* AlAu5In2 in Cm, #8: r2SCAN mean Bader basin volume (Au) 22.8 Å³, mean Bader basin volume (In) 18.1 Å³, mean Bader basin volume (Al) 7.0 Å³
* BaLaAl in Cmcm: r2SCAN states at the Fermi level per eV per atom of its element (Ba 5d) 0.90, states at the Fermi level per eV per atom of its element (La 5d) 0.82, states at the Fermi level per eV per atom of its element (La 4f) 0.067, states at the Fermi level per eV per atom of its element (Al 3p) 0.37
* CaTaGe in P4/nmm: r2SCAN bulk modulus 68 GPa
* Ag2BrCl2Cs in P2_1/m, #11: r²SCAN+rVV10 mean electron mass 0.50 electron masses
* RbK2Te3 in Cmcm: r²SCAN+rVV10 states at the Fermi level 0.28 per eV per atom
* AgBa2In4Zn3 in P-4m2, #115: r2SCAN electrons per atom (filled shells, In 5s) 1.5, band centre from the Fermi level (filled shells, In 5s) -5.33 eV, electrons per atom (filled shells, In 5p) 2.9, band centre from the Fermi level (filled shells, In 5p) -2.11 eV
* GaGePt2Sr in P4/nmm, #129: r2SCAN elastic constant (C11) 141 GPa, elastic constant (C12) 68.7 GPa, elastic constant (C13) 105 GPa, elastic constant (C33) 139 GPa, elastic constant (C44) 38.7 GPa, elastic constant (C66) 6.0 GPa
* ErInPt in P-62m, #189: r2SCAN mean interband ε2 from 800 to 2500 nm 23
* C2Zr3 in C2/m, #12: r2SCAN computed band gap 0.00 eV
* CeGa2 in P6/mmm: r2SCAN site moments (Ce) 0.94 μB
* CuO5OsRa in C2/c, #15: r²SCAN+U field gradient Vzz (Ra) 26.6 ×10²¹ V/m², field gradient's asymmetry (Ra) 0.61, field gradient Vzz (Cu) -1.99 ×10²¹ V/m², field gradient's asymmetry (Cu) 0.06, quadrupole coupling size (Cu) 10.6 MHz, highest NQR line (Cu) 5.30 MHz
* GeNdSi in Imma, #74: r2SCAN absorption of a small sphere in water (400 to 700 nm) 16 μm²/μm³, absorption of a small sphere in water (700 to 1350 nm) 4.2 μm²/μm³
* Co4AgAl5 in P4/mmm: r2SCAN net moment 0.00 μB per atom
* GeO2 in C2: r2SCAN mean electron mass 0.48 electron masses
* Ga4GeMg5 in P4/mmm, #123: r2SCAN permittivity at 633 nm (ε1) -17, permittivity at 633 nm (ε2) 5.2
* CeRb2Se6U2 in C2/m, #12: r²SCAN+rVV10 magnetisation 0.18 T